Simulation summary

Within HISS, an O vacancy with added F near the interface of monoclinic HfO2(001) on amorphous SiO2 (0.2 Å into the monoclinic HfO2 from interface 1) (remark: one site in one model; the defect moves or rebonds away from this site; includes a wider rearrangement of the stack; its depth differs with its charge; the same calculation in HSE06 missed its lab check) is found to have an E(+1/-1) − Ev, m-HfO2 of 5.09 eV.